## cesium lanthanum yttrium oxide (Cs2LaYO4) (space group P2/m, monoclinic)
revTPSS results
reciprocal of the direction-averaged inverse hole effective mass: 1.065 m_e
median optical excitation energy: 8.570 eV

## ordered CdS0.75Se0.25 (space group P3m1, trigonal)
DFT-PBEsol results
reciprocal of the direction-averaged inverse hole effective mass: 0.290 m_e

## Ge2N2O (space group Cmc21, orthorhombic), -1% uniaxial strain along [010]
mBJ results
reciprocal of the direction-averaged inverse hole effective mass: 1.808 m_e

## tin dibromide (SnBr2) (space group Pnma, orthorhombic), -3% uniaxial strain along [001]
r2SCAN+rVV10 results
remark: doubtful
reciprocal of the direction-averaged inverse hole effective mass: 0.799 m_e